layered hexagonal phase of AlN containing boron at 12.5% and gadolinium at 12.5% of the cation sites, constrained to stay flat, fully relaxed Al36B6Gd6N48 supercell, one special quasi-random structure
functional: r²SCAN+rVV10
average Bader charge per Al atom: 2.51 e
average Bader charge per Gd atom: 1.88 e
average Bader charge per B atom: 2.23 e
average Bader charge per N atom: -2.39 e

P21/c HfO2 co-doped with 3.12% Al on the cation sublattice and 1.56% H on the anion sublattice, fully relaxed Hf31AlO63H supercell, one special quasi-random structure
functional: r²SCAN+rVV10
average Bader charge per Al atom: 2.58 e
average Bader charge per Hf atom: 2.72 e
average Bader charge per O atom: -1.37 e
average Bader charge per H atom: -0.63 e

Al-P co-doped m-Hf0.5Zr0.5O2 (P21/c), 3.12 cat% Al and 3.12 cat% P, fully relaxed Hf15Zr15AlPO64 supercell, one special quasi-random structure
functional: r²SCAN+rVV10
average Bader charge per Al atom: 2.60 e
average Bader charge per Hf atom: 2.72 e
average Bader charge per Zr atom: 2.68 e
average Bader charge per P atom: 3.86 e
average Bader charge per O atom: -1.37 e

t-phase Hf0.75Zr0.25O2 (P42/nmc) with 6.25% Al (cation-site basis) and 1.56% compensating O vacancies (O-site basis), fully relaxed Hf23Zr7Al2O63 supercell, one special quasi-random structure
functional: r²SCAN+rVV10
remark: the tetragonal cell is distorted, and is tetragonal only on average
average Bader charge per Al atom: 2.58 e
average Bader charge per Hf atom: 2.73 e
average Bader charge per Zr atom: 2.69 e
average Bader charge per O atom: -1.38 e

layered hexagonal phase of AlN containing indium at 12.5% and lanthanum at 12.5% of the cation sites, constrained to stay flat, fully relaxed Al36In6La6N48 supercell, one special quasi-random structure
functional: r²SCAN+rVV10
average Bader charge per Al atom: 2.50 e
average Bader charge per La atom: 1.80 e
average Bader charge per In atom: 1.59 e
average Bader charge per N atom: -2.29 e

layered hexagonal phase of AlN containing beryllium at 12.5% and hafnium at 12.5% of the cation sites, constrained to stay flat, fully relaxed Al36Be6Hf6N48 supercell, one special quasi-random structure
functional: r²SCAN+rVV10
average Bader charge per Al atom: 2.52 e
average Bader charge per Hf atom: 2.34 e
average Bader charge per Be atom: 1.74 e
average Bader charge per N atom: -2.40 e

rock salt Al0.67Sc0.33N with Mg on 2.08% of the cation sites and Si on 2.08% of the cation sites, stress-free, one quasi-random Al30Sc16SiMgN48 cell
functional: r²SCAN+rVV10
average Bader charge per Al atom: 2.52 e
average Bader charge per Sc atom: 1.89 e
average Bader charge per Mg atom: 1.71 e
average Bader charge per Si atom: 3.09 e
average Bader charge per N atom: -2.31 e

sphalerite-type AlN with Zn and W occupying 12.5% and 4.17% of the cation sublattice, respectively, fully relaxed Al40Zn6W2N48 supercell, one special quasi-random structure
functional: r²SCAN+rVV10
average Bader charge per Al atom: 2.49 e
average Bader charge per Zn atom: 1.07 e
average Bader charge per W atom: 2.48 e
average Bader charge per N atom: -2.31 e

cation–anion codoped Pca2₁ Hf0.5Zr0.5O2 (Al on 6.25% of cation sites, H on 3.12% of anion sites), fully relaxed Hf15Zr15Al2O62H2 supercell, one special quasi-random structure
functional: r²SCAN+rVV10
average Bader charge per Al atom: 2.59 e
average Bader charge per Hf atom: 2.72 e
average Bader charge per Zr atom: 2.68 e
average Bader charge per O atom: -1.37 e
average Bader charge per H atom: -0.62 e

cubic (B1) AlN with 6.25% Ca on the cation sublattice and 2.08% compensating vacancies on the N sublattice, fully relaxed Al45Ca3N47 supercell, one special quasi-random structure
functional: r²SCAN+rVV10
average Bader charge per Al atom: 2.53 e
average Bader charge per Ca atom: 1.37 e
average Bader charge per N atom: -2.51 e

zinc-blende-phase Al0.67Sc0.33N alloyed with As on 2.08% of the anion sublattice, fully relaxed Al32Sc16N47As supercell, one special quasi-random structure
functional: r²SCAN+rVV10
average Bader charge per Al atom: 2.48 e
average Bader charge per Sc atom: 1.87 e
average Bader charge per N atom: -2.27 e
average Bader charge per As atom: -2.27 e

sphalerite-type AlN with Ga and Lu occupying 8.33% and 8.33% of the cation sublattice, respectively, fully relaxed Al40Ga4Lu4N48 supercell, one special quasi-random structure
functional: r²SCAN+rVV10
average Bader charge per Al atom: 2.49 e
average Bader charge per Lu atom: 1.91 e
average Bader charge per Ga atom: 1.61 e
average Bader charge per N atom: -2.37 e

Zn-Zr co-doped wurtzite Al0.75Sc0.25N with 2.08% Zn and 2.08% Zr on the cation sites, fully relaxed Al34Sc12ZrZnN48 supercell, one special quasi-random structure
functional: r²SCAN+rVV10
average Bader charge per Al atom: 2.50 e

B1-phase AlN with Mg occupying 12.5% and W occupying 4.17% of cation sites, fully relaxed Al40Mg6W2N48 supercell, one special quasi-random structure
functional: r²SCAN+rVV10
average Bader charge per Al atom: 2.54 e
average Bader charge per Mg atom: 1.72 e
average Bader charge per W atom: 2.67 e
average Bader charge per N atom: -2.44 e

B1-phase AlN with B occupying 8.33% and Y occupying 8.33% of cation sites, fully relaxed Al40B4Y4N48 supercell, one special quasi-random structure
functional: r²SCAN+rVV10
average Bader charge per Al atom: 2.53 e
average Bader charge per Y atom: 1.99 e
average Bader charge per B atom: 2.25 e
average Bader charge per N atom: -2.46 e

zinc-blende-phase Al0.75Sc0.25N alloyed with P on 2.08% of the anion sublattice, fully relaxed Al36Sc12PN47 supercell, one special quasi-random structure
functional: r²SCAN+rVV10
average Bader charge per Al atom: 2.48 e
average Bader charge per Sc atom: 1.87 e
average Bader charge per N atom: -2.33 e
average Bader charge per P atom: -2.35 e